Simulation summary

| Formula | Space group | Method | Result | measured |
|---|---|---|---|---|
| ZrFe2Co4P4 | Amm2 | r2SCAN | mass per unit volume 7.47 g/cm^3; cohesive energy 4.95 eV atom⁻¹; DOS at EF 0.50 per eV per atom | - |
| RbTlTeBr6 | F-43m | r2SCAN+rVV10 | mass per unit volume 4.98 g/cm^3; decomposition energy ΔEd (compound minus competing phases) 9 meV per atom; cohesive energy 2.55 eV atom⁻¹ | - |
| La2HfTiO6 | P21/c | r2SCAN | mass per unit volume 7.42 g/cm^3; decomposition energy ΔEd (compound minus competing phases) 75 meV per atom; cohesive energy 7.13 eV atom⁻¹ | - |
| trirutile Cr2MoO6 | - | r2SCAN | mass per unit volume 5.33 g/cm^3; cohesive energy 5.57 eV atom⁻¹ | - |
| La2LuAlO6 | R-3 | r2SCAN | mass per unit volume 7.51 g/cm^3; decomposition energy ΔEd (compound minus competing phases) 57 meV per atom; cohesive energy 6.93 eV atom⁻¹ | - |
| Ba2EuCu3O6 | P4/mmm | r2SCAN | mass per unit volume 6.63 g/cm^3; decomposition energy ΔEd (compound minus competing phases) -28 meV per atom; cohesive energy 4.91 eV atom⁻¹; DOS at EF 0.52 per eV per atom | - |
| TbAuGa | P6_3/mmc | r2SCAN | mass per unit volume 11.30 g/cm^3; decomposition energy ΔEd (compound minus competing phases) 40 meV per atom; DOS at EF 0.41 per eV per atom | - |
| Ta5NiGe2 | I4/mcm | r2SCAN | mass per unit volume 14.34 g/cm^3; decomposition energy ΔEd (compound minus competing phases) -27 meV per atom; cohesive energy 6.91 eV atom⁻¹; DOS at EF 0.42 per eV per atom | - |
| PbFCl-type zirconium oxysulfide | - | r2SCAN+D4 | mass per unit volume 5.63 g/cm^3; decomposition energy ΔEd (compound minus competing phases) 20 meV per atom | ZrOS (cubic, P213): density 4.87 g/cm³ |
| FrFeCoAs2 | P4/nmm | r2SCAN | mass per unit volume 6.91 g/cm^3; decomposition energy ΔEd (compound minus competing phases) 61 meV per atom; DOS at EF 0.53 per eV per atom | - |
| Ta10V2O7 | Cmmm | PBE | mass per unit volume 13.19 g/cm^3; decomposition energy ΔEd (compound minus competing phases) 41 meV per atom; cohesive energy 7.44 eV atom⁻¹; DOS at EF 0.45 per eV per atom | - |
| cubic rubidium zinc fluoride | - | PBE | mass per unit volume 4.70 g/cm^3; decomposition energy ΔEd (compound minus competing phases) -15 meV per atom; cohesive energy 3.59 eV atom⁻¹ | - |